Cu₂GaO₄Sc in P-3m1 by DFT-PBEsol → Hill-averaged shear modulus GH 50.17 GPa, aggregate Young's modulus Y (VRH) 135.8 GPa, elastic constant C11 216.0 GPa, elastic constant C12 80.99 GPa, elastic constant C13 109.1 GPa
ZrTa in Cmmm by MACE-MPA-0 (machine-learned potential) (remark: doubtful: it relaxed to a cell whose proportions differ from the given one's by over 8%) → Hill-averaged shear modulus GH 34.67 GPa, aggregate Young's modulus Y (VRH) 95.54 GPa, VRH Poisson's ratio 0.378, polycrystalline longitudinal elastic wave velocity vl 3.983 km/s, polycrystalline transverse sound velocity 1.765 km/s, Debye temperature from elastic constants 217.4 K
AlGa₂InSb₄ in Pmm2 by PET-OMat-S (machine-learned potential) → Hill-averaged shear modulus GH 24.07 GPa, aggregate Young's modulus Y (VRH) 60.55 GPa, VRH Poisson's ratio 0.258, Vickers hardness HV from an empirical formula 3.635 GPa, polycrystalline longitudinal elastic wave velocity vl 3.824 km/s, polycrystalline transverse sound velocity 2.185 km/s
Ag2CuAl2 in R3m by EAM (force field) → Hill-averaged shear modulus GH 33.68 GPa, aggregate Young's modulus Y (VRH) 91.26 GPa, elastic constant C11 163.0 GPa, elastic constant C12 85.46 GPa, elastic constant C13 73.73 GPa, elastic constant C33 154.3 GPa
PbSi₆Sn in R3m by DFT-PBE → Hill-averaged shear modulus GH 43.02 GPa, aggregate Young's modulus Y (VRH) 105.9 GPa, elastic constant C11 130.2 GPa, elastic constant C12 38.56 GPa, elastic constant C13 30.51 GPa, elastic constant C33 129.7 GPa
MoNb in Pm-3m by MACE-MPA-0 (machine-learned potential) → Hill-averaged shear modulus GH 70.81 GPa, aggregate Young's modulus Y (VRH) 194.4 GPa, elastic constant C11 470.3 GPa, elastic constant C12 146.2 GPa, elastic constant C44 37.58 GPa, VRH Poisson's ratio 0.373
Ti3Zn in Pmm2 by PET-OMat-S (machine-learned potential) → Hill-averaged shear modulus GH 22.35 GPa, aggregate Young's modulus Y (VRH) 62.44 GPa, VRH Poisson's ratio 0.397, polycrystalline longitudinal elastic wave velocity vl 4.979 km/s, polycrystalline transverse sound velocity 2.060 km/s, Debye temperature from elastic constants 272.8 K
Li₂O₄Zn in I4₁/amd by MACE-MPA-0 (machine-learned potential) (remark: doubtful: the cell is unstable against strain in DFT) → Hill-averaged shear modulus GH 4.92 GPa, aggregate Young's modulus Y (VRH) 14.43 GPa, VRH Poisson's ratio 0.467, polycrystalline longitudinal elastic wave velocity vl 5.008 km/s, polycrystalline transverse sound velocity 1.252 km/s, Debye temperature from elastic constants 192.4 K